First-principles data

1. monoclinic HfO2, B incorporated on the Hf sublattice (B_Hf), charge +3, B relaxed off the site, like an interstitial beside a vacancy: HSE06 distance from B to O (the nearest O among the neighbors of B and of its starting site) 1.39 Å, stretching force constant between B and O (the nearest O among the neighbors of B and of its starting site) 20.7 eV/Å², distance from B to O (the 2nd nearest O among the neighbors of B and of its starting site) 1.41 Å, stretching force constant between B and O (the 2nd nearest O among the neighbors of B and of its starting site) 17.9 eV/Å², distance from B to O (the 3rd nearest O among the neighbors of B and of its starting site) 1.44 Å, stretching force constant between B and O (the 3rd nearest O among the neighbors of B and of its starting site) 12.9 eV/Å²